Computed values

Formula	Space group	Theory	Mean Ca-site bond distance (CN = 7) [Å]
CaAg$_2$SiSTe$_3$	Cm	HSE	3.434